DFT results

diamond cubic Si, defect pair of interstitial F and a substitutional Pt dopant, charge 0, spin 1/2, about Cs symmetry, nucleus: Si with 3 Si at 2.34 to 2.36 Å and 1 Pt at 2.35 Å, 2.35 Å from the atom with the most spin, mean of 2 alike by r2SCAN on HSE06 geometries (remark: sensitive to the k-mesh) → atomic spin population (Voronoi partitioning) 0.151 electrons